{"formula": "Pd2Ni2GeSi3", "sg": "Pm", "case": "+3% biaxial strain in the (001) plane", "xc": "PBEsol", "theoretical Eg [eV]": 0.00}
{"formula": "rhombohedral ScBN2", "sg": "R3m, rhombohedral", "xc": "PBE", "harmonic mean of the directional hole effective masses [mₑ]": 2.655}
{"formula": "BaBi2Te4", "case": "sheet", "xc": "PBE", "ionization energy [eV]": 5.71}
{"formula": "rhombohedral AgAsSe2", "sg": "R-3m, rhombohedral", "case": "at 0.5 GPa", "xc": "PBEsol", "DOS within ~0.2 eV of EF [states/eV per atom]": 0.159, "average Fermi velocity [10⁵ m/s]": 5.156}